First-principles data

* Be2BrF3 (Ima2): DFT-r2SCAN E_form -2.9 eV/atom
* cubic perovskite CsCaF3 (Pm-3m): DFT-r2SCAN E_form -3.7 eV/atom
* GdPdZnGa3 (Cmcm): r²SCAN+rVV10 E_form -0.6 eV/atom
* Rb3MnO4 (P21/m): DFT-PBE E_form -1.7 eV/atom
* TiTcSi (P-62m): DFT-r2SCAN E_form -0.9 eV/atom
* Cs2LiAgCl6 (I4/mmm): r²SCAN+rVV10 E_form -1.6 eV/atom
* NaPt2Al (P63/mmc): DFT-r2SCAN E_form -0.5 eV/atom
* AsTeCl (P-3m1): r²SCAN+D4 E_form -0.4 eV/atom